Simulation summary

crystal & case & theory & remark & result \\
\hline
amorphous HfO2 with 6.7 OH per nm² & reaction O-H* + HfCp(OMe)3 → O-Hf(OMe)3* + CpH (HfCp(OMe)3 = (cyclopentadienyl)trimethoxohafnium) at a full inhibitor layer of butanethiol (bound by BuSH + OH* → C4H9S* + H2O; 3.3 per nm²), less one molecule per cell,, 1.19 nm² cell & rev-vdW-DF2//r2SCAN+rVV10 & not checked against measurements; one patch of a glass that a learned potential made & apparent activation energy relative to the separated reactants 0.01 eV; activation energy E_a referenced to the adsorbed state 1.26 eV; shift of the transition-state energy by the inhibitor, inhibited less uninhibited surface, each at its best site 1.29 eV; reaction energy to the adsorbed products, relative to the separated reactants -0.76 eV; overall reaction energy, separated reactants to separated products -0.53 eV \\
bare (100) face of TiN & reaction [C6H6N]* + InMe3 → Me* + [C6H6N]InMe2 (InMe3 = trimethylindium) at a full inhibitor layer of aniline (bound by aniline → C6H6N* + ½ H2; 4.5 per nm²), 1.78 nm² supercell, gas pressure 10 Pa & transition-state theory on optB88-vdW//r2SCAN+rVV10 & not checked against measurements; no saddle was found; the products lie above the transition state; with estimated vibrations & log10(net TOF / s⁻¹) at 150 °C, without competing reactions -18.1; log10(net TOF / s⁻¹) at 250 °C, without competing reactions -13.7; log10(net TOF / s⁻¹) at 350 °C, without competing reactions -10.7 \\